First-principles data

According to r2SCAN, an O atom (bonded to 2 In and 1 Ga; 2.64 Å from the defect) at interstitial H (charge -1; as H on metal; nearest metals In at 1.9 Å, In at 2.0 Å, Ga at 2.7 Å, Ga at 2.8 Å and Zn at 3.0 Å) in amorphous InGaZnO4 (cooled at 3 K/ps) (remark: not checked against measurements; a learned potential made the glass; usually not the lowest form at this charge; without the cell's charged background, about 0.2 eV higher per unit of positive charge; with the core hole its sign may differ) has an initial-state O 1s binding energy relative to the average for oxygen in the defect-free film of -0.01 eV and an initial-state oxygen 1s core-electron binding energy minus that of the same atom without the defect of -0.20 eV.